DFT results

formula & symmetry & functional & formation energy from the elements [eV atom⁻¹] & experiment \\
\hline
LaFeGa2Al4 & P4/mmm & DFT (PBEsol) & -0.41 & - \\
YV5Co3 & Pmm2 & DFT (r2SCAN) & -0.08 & - \\
ZnAl2SiO6 & Cmcm & DFT (r2SCAN) & -2.90 & - \\
TaFe₂As₃ & P6̄m2, No. 187 & r2SCAN+rVV10 & -0.03 & - \\
SnIr₂O₇ & Pm, No. 6 & r2SCAN+rVV10 & -1.15 & - \\
Cu₃SiO₃ & P2₁, No. 4 & DFT (r2SCAN) & -1.44 & - \\
ZnMnO₂ & I4̄2m, No. 121 & r2SCAN+U & -1.82 & - \\
Be₄SiN₄ & P6₃mc, No. 186 & DFT (r2SCAN) & -1.18 & - \\
HgGeBi₂ & I4̄2d, No. 122 & r2SCAN+rVV10 & 0.22 & - \\
MoNi2Si2 & Cmc21 & DFT (r2SCAN) & -0.34 & - \\
Ba₃CS & C2/m, No. 12 & DFT (r2SCAN) & -0.88 & - \\
Sc29Ta8Ag38Al5 & P4/mmm & DFT (r2SCAN) & -0.27 & - \\
Fe₂CoGa₅ & P4/mmm, No. 123 & DFT (r2SCAN) & 0.01 & - \\
In₂NbO₅ & Pc, No. 7 & DFT (r2SCAN) & -2.23 & - \\
SrRu₂O₄ & P1̄, No. 2 & DFT (r2SCAN) & -1.61 & - \\
Fe₉C₂ & P321, No. 150 & DFT (r2SCAN) & 0.17 & - \\
CoNiSi4 & P4/mmm & DFT (r2SCAN) & -0.42 & - \\
NbAl₂C₃ & P3̄m1, No. 164 & r2SCAN+rVV10 & -0.19 & - \\
CsTe₃I & C2/m, No. 12 & DFT (r2SCAN) & -0.65 & - \\
Li₂Sc₄HfV₂N₈ & Pc, No. 7 & DFT (r2SCAN) & -1.66 & - \\
α-V₂O₅ & Pmmn, No. 59 & r2SCAN+U+rVV10 & -2.26 & formation enthalpy -1551 kJ/mol (orthorhombic, 298 K) \\
GaSn₂Sb & Pmm2, No. 25 & r2SCAN+rVV10 & -0.06 & - \\
Sc3Si & Cmcm & DFT (r2SCAN) & -0.49 & - \\
Y2HfSi & Cm & DFT (r2SCAN) & -0.48 & - \\